When triclinic InGaAl4P6 (space group P1) is calculated with WC (remark: doubtful: it includes the strain energy of another functional's geometry), the energy of formation is -0.5 eV/atom.

We ran r2SCAN+D3(BJ) on SnPt3S8 (space group P-3m1) and found that its energy of formation is -0.6 eV/atom.